| crystal | space group | system | theory | peak of the defect's emission [eV] | defect's classical barrier to capture [eV] |
|---|---|---|---|---|---|
| anticotunnite lithium oxide | - | P atom occupying an O lattice site | r2SCAN, against HSE06's band edges | 3.58 | 3.03 |
| Bi₂Ge₃O₉ | P6₃/m, No. 176 | P atom occupying an O lattice site | r2SCAN, against HSE06's band edges | 1.76 | 1.12 |